a-SiO2 slab with 4.1 surface OH per nm², reaction O-[C5H15N2Si]* + MoO2Cl2 → O-MoOCl2(O[C5H15N2Si])* at a full inhibitor layer of tris(dimethylamino)(methyl)silane (bound by SiMe(NMe2)3 + H* → SiC5H15N2* + C2H7N; 1.4 per nm²), 1.45 nm² cell; r²SCAN+rVV10 (remark: an unconfirmed saddle; one patch of a glass that a learned potential made; other bonds change too; the slab has a lower form); shorter of the two reacting Si-O distances at the TS: 1.68 angstrom; longer active Si-O distance in the transition state: 2.13 angstrom; interatomic distance between the reacting molybdenum and oxygen atoms at the transition state: 2.60 angstrom